First-principles data

compound  symmetry  system  method  result  measured
IrScMgSi  F-43m  -  MS0  calculated smallest direct gap 1.054 eV  -
CdCN2  R-3m  +1.5% strain along [1-100], no Poisson relaxation  HSE06@PBE  calculated smallest direct gap 3.526 eV  -
GaK2H5  P4/mmm  keeping the K2AlH5 lattice  GW (G0W0@HSE06)  calculated smallest direct gap 3.983 eV  -
K3Sc3Se2STe3  Cm  -0.8% uniaxial strain along [100]  DFT (PBEsol)  calculated smallest direct gap 1.257 eV  -
ordered Cd0.25Mg0.5Zn0.25Se0.25Te0.75  Amm2  -  HSE06 hybrid DFT  calculated smallest direct gap 1.569 eV; hole mass (harmonic mean over directions) 0.361 m_e; shear modulus (Hill average) 16.23 GPa; Young's modulus (Hill average) 43.04 GPa; Poisson's ratio (Hill average) 0.326; longitudinal speed of sound in a polycrystal 3.700 km/s  -
rutile GeO2  P42/mnm  -2% uniaxial strain along [110]  HSE06 hybrid DFT  calculated smallest direct gap 3.913 eV  unstrained GeO2 (rutile, P42/mnm): optical gap 5.35 eV (direct-allowed transition)
PdRb2H2  I4/mmm  keeping the Cs2PdH2 lattice  MS2  calculated smallest direct gap 1.297 eV  -
NbTlO3  R3m  -  DFT (PBEsol)  calculated smallest direct gap 1.317 eV  -